DFT results

- hydroxylated α-cristobalite SiO2(101) (single silanols, 4.9 OH/nm²), surface O atom (bonded to Si, and to Mg of the adsorbate; 0.3 Å below the adsorbate-free surface's top heavy atom) beside the adsorbed product of the step O-Mg(C5H5)* + H2O → O-Mg(OH)* + CpH (earlier: MgCp2 binds at O-H and loses Cp as CpH), coverage 0.61 per nm²: r2SCAN ΔSCF on r2SCAN+rVV10 geometries (remark: its lab check passed, but had no case like this; the product may have lower forms) O 1s binding energy (referenced to the vacuum level of the adsorbate-free surface, calibrated to one measured line) 535.94 eV, O 1s CLS relative to the substrate component -2.03 eV, initial-state component of the O 1s binding energy shift with respect to the substrate line -1.94 eV, final-state component of the O 1s CLS (referenced to the substrate line) -0.09 eV
- hydroxyl-covered monoclinic HfO2(-111) with OH densities of 2.3 nm⁻² (terminal) and 2.3 nm⁻² (bridging), surface O atom (bonded to 2 Hf, and to Al of the adsorbate; accepting an H bond from O; 0.6 Å below the adsorbate-free surface's top heavy atom) beside intact adsorbed AlEt3, coverage 0.76 per nm²: PBEsol ΔSCF on r2SCAN+rVV10 geometries (remark: its lab check passed, but had no case like this; a bond of the surface opens) O 1s binding energy (referenced to the vacuum level of the adsorbate-free surface, calibrated to one measured line) 535.43 eV, O 1s CLS relative to the substrate component 0.08 eV
- hydroxylated α-Al2O3(0001) slab carrying 15.3 bridging OH groups per square nanometer of surface, surface O atom (bonded to H and 2 Al, and to Al of the adsorbate; level with the adsorbate-free surface's top heavy atom; one of 2 alike) beside the adsorbed product of the step O-AlCl2* + H2O → O-AlCl(OH)* + HCl (earlier: AlCl3 monomer binds at O-H and loses Cl as HCl), coverage 0.73 per nm²: PBEsol ΔSCF on r2SCAN+rVV10 geometries (remark: its lab check passed, but had no case like this; the product may have lower forms) O 1s binding energy (referenced to the vacuum level of the adsorbate-free surface, calibrated to one measured line) 536.56 eV, O 1s CLS relative to the substrate component 2.22 eV